Simulation summary

crystal & case & method & remark & KIE (k$_H$/k$_D$) of the reverse reaction at 125 °C & KIE (k$_H$/k$_D$) of the reverse reaction at 400 °C \\
\hline
As dangling bond (back-bonds to one As, one Ga and one In) near Al$_2$O$_3$ on In$_{0.5}$Ga$_{0.5}$As(001) with an As-terminated surface & 1.4 Å into the In0.5Ga0.5As from interface 2, the lower As-terminated (001) face of In0.5Ga0.5As against Al2O3, total charge 0, reaction: As-H + H′2 → As-H′ + HH′ & r2SCAN + harmonic transition-state theory & one path at one site in one model; an end point may not be fully relaxed; more than one step, with one saddle converged; only H's modes are counted; no tunnelling; not checked against measurements & 2.5 & 1.8 \\